Computed values

Formula, Space group, System, Method, Remark, Result, lab value
tetragonal LaTi2TaO8, I-4m2, -, DFT (PBEsol), doubtful, "κL (⊥ c, 300 K) 3.155 W m⁻¹ K⁻¹", -
rhombohedral In3GaAs3Bi, R3m, -, DFT (PBEsol), "doubtful; metallic, and in good metals electrons carry most of the heat; the lattice part leaves out scattering by electrons, so may be too high", "κL (⊥ c, 300 K) 9.994 W m⁻¹ K⁻¹", -
Al2WO6, P-31m, at 10 GPa, DFT (r2SCAN), doubtful, "κL (⊥ c, 300 K) 32.31 W m⁻¹ K⁻¹; average lattice thermal conductivity of the isotopically pure crystal at 300 K 34.72 W m⁻¹ K⁻¹", -
MgAg2SnS4, I-42m, -, DFT (r2SCAN), doubtful, "κL (⊥ c, 300 K) 1.225 W m⁻¹ K⁻¹; average lattice thermal conductivity of the isotopically pure crystal at 300 K 1.092 W m⁻¹ K⁻¹", -
rhombohedral ScAuO2, R-3m, -, DFT (r2SCAN), doubtful: two programs disagree under PBEsol, "κL (⊥ c, 300 K) 16.21 W m⁻¹ K⁻¹; c-axis lattice thermal conductivity at 300 K 24.48 W m⁻¹ K⁻¹", -
tetragonal CdTe, P4_2/mnm, -, DFT (r2SCAN), doubtful, "κL (⊥ c, 300 K) 1.692 W m⁻¹ K⁻¹", "CdTe (cubic, F-43m): thermal conductivity 6.3 W/(m K) (300 K)"
tetragonal ordered ZnSe0.5S0.5, P-4m2, "m/n superlattice, m = 4, n = 4", DFT (PBEsol), -, "κL (⊥ c, 300 K) 14.46 W m⁻¹ K⁻¹; c-axis lattice thermal conductivity at 300 K 10.95 W m⁻¹ K⁻¹; average lattice thermal conductivity of the isotopically pure crystal at 300 K 13.90 W m⁻¹ K⁻¹", -